1. In2MnCdF6 [Fm-3m, No. 225]: HSE06 hybrid DFT (remark: not the ground state) effective mass of electrons 0.47 m₀
2. MnAu$_{4}$ [I4/m, no. 87]: r2SCAN meta-GGA mean atomic volume 17.0 Å³/atom